First-principles data

hydroxylated anatase TiO2(001), with 4.7 terminal OH per nm², S atom (bonded to H and C, and to Ti of the surface) of intact adsorbed HexSH, coverage 0.78 per nm² / r2SCAN on r2SCAN+rVV10 geometries (remark: the real surface's full reconstruction is left out) / initial-state Bader charge of S (no core hole): 0.07 e / QTAIM charge of S in the presence of the core hole, including the hole's charge: -0.04 e / Bader electron gain ΔN of the adsorbate in response to core ionization (overestimates the transferred charge): 0.17
zinc-blende ZnS in F-43m, Ti on Zn's site, charge +2 / r2SCAN / mean Bader charge on 4 S atoms at 2.3 Å from the defect centre: -0.96 e / mean Bader charge on 11 Zn atoms at 3.9 Å from the defect centre: 0.94 e